Computed values

Within r2SCAN, CuMnZn₂ (Fm3̄m) is found to have a mass density of 7.81 g/cm³, an energy above the convex hull of competing phases of 19 meV atom⁻¹, a cohesive energy per atom of 2.61 eV per atom and a DOS at EF of 0.34 per eV per atom.